Ba2Zn7Cd (space group P-4m2) by PET-OMat-S (machine-learned potential) (remark: doubtful: it relaxed to a cell whose proportions differ from the given one's by over 8%; without LO-TO splitting) -> maximum zone-center phonon frequency (no LO-TO splitting) 146 cm^-1
BaInAlO₄ (space group I4mm) by r2SCAN (remark: without LO-TO splitting) -> maximum zone-center phonon frequency (no LO-TO splitting) 786 cm^-1
Na₂Mo₂O₇ (sodium dimolybdate) (space group P1̄) by PBEsol (remark: without LO-TO splitting) -> maximum zone-center phonon frequency (no LO-TO splitting) 969 cm^-1
La₄BiAs₂Te (space group P2/m) by PET-MAD-S 1.6 (machine-learned potential) (remark: without LO-TO splitting) -> maximum zone-center phonon frequency (no LO-TO splitting) 147 cm^-1
Rb₂HfClBr₅ (space group I4mm) by PET-OMAD-S (machine-learned potential) (remark: without LO-TO splitting) -> maximum zone-center phonon frequency (no LO-TO splitting) 289 cm^-1
Ca₂CrO₃Cl (space group P4/nmm) by r2SCAN+rVV10 (remark: without LO-TO splitting) -> maximum zone-center phonon frequency (no LO-TO splitting) 726 cm^-1
CsZn₄Bi₂As (space group P4/mmm) by LDA (remark: without LO-TO splitting) -> maximum zone-center phonon frequency (no LO-TO splitting) 177 cm^-1
VGaO2 (space group R-3m) by MACE-MPA-0 (machine-learned potential) (remark: doubtful: it relaxed to a cell whose proportions differ from the given one's by over 8%; without LO-TO splitting) -> maximum zone-center phonon frequency (no LO-TO splitting) 481 cm^-1
SrTe₃ (space group P4̄2₁m) by SevenNet-0 (machine-learned potential) (remark: doubtful; without LO-TO splitting) -> maximum zone-center phonon frequency (no LO-TO splitting) 95 cm^-1
Hf₄MoGa (space group P4/mcc) by PBEsol (remark: without LO-TO splitting) -> maximum zone-center phonon frequency (no LO-TO splitting) 236 cm^-1
LaGa₂ (space group P6/mmm), -2% uniaxial strain along [1-100] by SG4 (remark: without LO-TO splitting) -> maximum zone-center phonon frequency (no LO-TO splitting) 259 cm^-1
K₂CdPb (space group Cmcm) by PET-MAD-S 1.6 (machine-learned potential) (remark: without LO-TO splitting) -> maximum zone-center phonon frequency (no LO-TO splitting) 167 cm^-1
La₂Ir₃Pd₄ (space group Fmmm) by PBEsol (remark: without LO-TO splitting) -> maximum zone-center phonon frequency (no LO-TO splitting) 230 cm^-1
Fe2Se3 (space group R-3) by PET-OMat-S (machine-learned potential) (remark: without LO-TO splitting) -> maximum zone-center phonon frequency (no LO-TO splitting) 237 cm^-1
Li₂ScRuO₆ (space group Fm3̄m) by MACE-MPA-0 (machine-learned potential) (remark: without LO-TO splitting) -> maximum zone-center phonon frequency (no LO-TO splitting) 838 cm^-1
Na₂HgSnCl₆ (space group R3) by PBEsol (remark: without LO-TO splitting) -> maximum zone-center phonon frequency (no LO-TO splitting) 232 cm^-1
BGa3Al3Sb7 (space group R3m) by PET-OMat-S+D3(BJ) (machine-learned potential) (remark: without LO-TO splitting) -> maximum zone-center phonon frequency (no LO-TO splitting) 528 cm^-1
BaAl₂B₂O₇ (space group Cmcm) by SevenNet-l3i5 (machine-learned potential) (remark: without LO-TO splitting) -> maximum zone-center phonon frequency (no LO-TO splitting) 1370 cm^-1
Mg₄STe₃ (space group P3m1) by PBEsol (remark: without LO-TO splitting) -> maximum zone-center phonon frequency (no LO-TO splitting) 363 cm^-1
CuSbN₂ (space group I4̄2d) by PET-OMAD-S (machine-learned potential) (remark: without LO-TO splitting) -> maximum zone-center phonon frequency (no LO-TO splitting) 591 cm^-1
HfTi₂C₂ (space group P6₃/mmc) by MACE-MPA-0 (machine-learned potential) (remark: without LO-TO splitting) -> maximum zone-center phonon frequency (no LO-TO splitting) 605 cm^-1
RhNi₃Al₄ (space group P4/mmm) by rVV10 (remark: without LO-TO splitting) -> maximum zone-center phonon frequency (no LO-TO splitting) 381 cm^-1
AsSbSeTe₂ (space group R3m) by rVV10 (remark: without LO-TO splitting) -> maximum zone-center phonon frequency (no LO-TO splitting) 183 cm^-1
CuIn₄ScO₈ (space group F4̄3m) by MACE-MPA-0 (machine-learned potential) (remark: without LO-TO splitting) -> maximum zone-center phonon frequency (no LO-TO splitting) 571 cm^-1
Cs₂CuAuI₆ (space group I4/mmm) by PBEsol (remark: without LO-TO splitting) -> maximum zone-center phonon frequency (no LO-TO splitting) 256 cm^-1
Fe₄Co₂PtNi₃ (space group Amm2) by PET-OMat-S (machine-learned potential) (remark: without LO-TO splitting) -> maximum zone-center phonon frequency (no LO-TO splitting) 274 cm^-1
Co2Ru2NiAg (space group Amm2) by SevenNet-0 (machine-learned potential) (remark: without LO-TO splitting) -> maximum zone-center phonon frequency (no LO-TO splitting) 257 cm^-1
Ti₄Al₂Sn₅Ge (space group Cm) by PET-OMat-S (machine-learned potential) (remark: without LO-TO splitting) -> maximum zone-center phonon frequency (no LO-TO splitting) 296 cm^-1
ZrNiSi₃ (space group Cmmm) by HSE06 (remark: without LO-TO splitting) -> maximum zone-center phonon frequency (no LO-TO splitting) 510 cm^-1
PbCoF4 (space group C2/m) by PBEsol (remark: without LO-TO splitting) -> maximum zone-center phonon frequency (no LO-TO splitting) 433 cm^-1
Cd5SSeTe3 (space group R3m) by PET-MAD-S 1.6 (machine-learned potential) (remark: without LO-TO splitting) -> maximum zone-center phonon frequency (no LO-TO splitting) 264 cm^-1
Pb₄ZnSe₄Te (space group P3m1) by GFN1-xTB (tight binding) (remark: without LO-TO splitting) -> maximum zone-center phonon frequency (no LO-TO splitting) 210 cm^-1